V2Ru5Ir in Cm, 193Ir nuclear gamma resonance (NGR) spectrum / DFT-r2SCAN / quadrupole splitting ΔEQ of Ir: 0.54 mm/s / principal component of the electric field gradient at the iridium site: 3.43 ×10²¹ V/m² / EFG asymmetry parameter η at the Ir site: 0.30
Rh3Ir2Pd in P4/mmm, 193Ir nuclear gamma resonance (NGR) spectrum / DFT-r2SCAN / quadrupole splitting ΔEQ of Ir: 0.01 mm/s / principal component of the electric field gradient at the iridium site: 0.057 ×10²¹ V/m² / EFG asymmetry parameter η at the Ir site: 0.00
La8Rh3IrAu4 in R-3m, 193Ir nuclear gamma resonance (NGR) spectrum / DFT-r2SCAN / quadrupole splitting ΔEQ of Ir: -0.76 mm/s / principal component of the electric field gradient at the iridium site: -4.93 ×10²¹ V/m² / EFG asymmetry parameter η at the Ir site: 0.00
V2IrPd in P4/mmm, 193Ir nuclear gamma resonance (NGR) spectrum / DFT-r2SCAN / quadrupole splitting ΔEQ of Ir: 1.25 mm/s / principal component of the electric field gradient at the iridium site: 8.10 ×10²¹ V/m² / EFG asymmetry parameter η at the Ir site: 0.00